SnSSe, ultrathin sheet, both in-plane lattice constants changed by -1.6%
functional: PBEsol
remark: doubtful
ionization potential: 6.10 eV

germanium selenide, ultrathin sheet
functional: HSE06
ionization potential: 4.78 eV

zirconium diselenide, ultrathin sheet
functional: PBEsol
ionization potential: 5.53 eV

ordered Hf0.5Ti0.5S2, ultrathin sheet, both in-plane lattice constants changed by +3%
functional: HSE06
ionization potential: 6.89 eV

ordered GeTe0.5Se0.5, ultrathin sheet
functional: RPBE
remark: doubtful
ionization potential: 4.23 eV

BN, sheet, +0.75% biaxial strain in its plane
functional: HSE06@PBE
ionization potential: 6.65 eV

ordered WS1.5Se0.5, ultrathin sheet, +1% in-plane uniaxial strain perpendicular to the shortest lattice vector, other dimensions fixed
functional: r2SCAN
remark: doubtful
ionization potential: 5.52 eV

ordered Ge0.5Sn0.5Se2, ultrathin sheet, both in-plane lattice constants changed by +1.6%
functional: HSE06
ionization potential: 6.37 eV